First-principles data

otherwise H-covered Si(001)-2×1, band of the Si-H stretch of SiH bonded to Ge and two Si (one mode per cell) at the reacting site after the step Si2H6(g) → Si2H5* + H* (at the two atoms of one dimer (bare Si and bare Ge)), 2.4 nm² cell by DFT (PBEsol) (remark: the product may have lower forms) => mean length of the stretching bonds 1.506 Å
(101)-oriented alpha-cristobalite SiO2 with 4.9 Q3 Si-OH surface sites per nm², band of the Si-O stretch of OH bonded to Hf and Si (mixed with the motion of the slab's own bonds; one mode per cell) at the reacting site after the step Hf-O-H* + HfCl4 → Hf-O-HfCl3* + HCl (earlier: HfCl4 binds at O-H and loses Cl as HCl, then H2O replaces the grafted group's Cl with OH, releasing HCl (three times)), 1.6 nm² surface cell by r2SCAN+rVV10 (remark: the product may have lower forms) => mean length of the stretching bonds 1.686 Å, Cartesian force constant between the bond's two atoms (along the bond) 17.4 eV/Å²
β-Si3N4(0001) (NH2: 6.0 nm⁻², NH: 6.0 nm⁻²), band of the N-H stretch of hydrogen-bonded NH bonded to two Si (2 modes per cell) at the reacting site after the step N-H* + SiMe2(NMe2)2 → N-SiMe2(NMe2)* + HNMe2, 1.5 nm² surface cell by r2SCAN+rVV10 (remark: the product may have lower forms) => mean length of the stretching bonds 1.024 Å, Cartesian force constant between the bond's two atoms (along the bond) 36.8 eV/Å², hydrogen-bond length from H to N 2.07 Å
AlN(10-10), with one NH2 on each top Al and one H on each top N, band of the C-H stretch of CH2 bonded to C and N (the 2nd highest in wavenumber of 3 such; one mode per cell) at the reacting site after the step N-H* + Hf(NEtMe)4 → N-Hf(NEtMe)3* + HNEtMe, 0.9 nm² cell by DFT (PBEsol) (remark: the product may have lower forms) => mean length of the stretching bonds 1.111 Å
uncovered (0001) face of ruthenium, band of the Mo-Cl stretch of Cl bonded to Mo (one mode per cell) at the reacting site after the step MoO2Cl2 → MoOCl2* + O*, 1.0 nm² surface cell by rev-vdW-DF2 (remark: the product may have lower forms) => mean length of the stretching bonds 2.280 Å
hydroxylated monoclinic HfO2(-111), with 2.3 terminal OH and 2.3 bridging OH per nm², band of the O-H stretch of OH bonded to Hf (one mode per cell) at the reacting site before the step O-H* + ZnEt2 → O-ZnEt* + C2H6, 1.3 nm² cell by rev-vdW-DF2 => mean length of the stretching bonds 0.972 Å
hydroxylated bixbyite In2O3(111), with 3.4 bridging OH per nm², band of the O-H stretch of OH bonded to three In (3 modes per cell), 1.8 nm² cell by r2SCAN+rVV10 => mean length of the stretching bonds 0.964 Å, Cartesian force constant between the bond's two atoms (along the bond) 49.5 eV/Å²
Ge(100)-(2×1), with one OH and one H on each dimer, and every OH on the same side of the row, band of the C-H stretch of CH2 bonded to C and N (mixed with the symmetric C-H stretch of CH3 bonded to N; the lower in wavenumber of 2 such; one mode per cell) at the reacting site after the step O-H* + Hf(NEtMe)4 → O-Hf(NEtMe)3* + HNEtMe, 1.3 nm² cell by rev-vdW-DF2 (remark: the product may have lower forms) => mean length of the stretching bonds 1.112 Å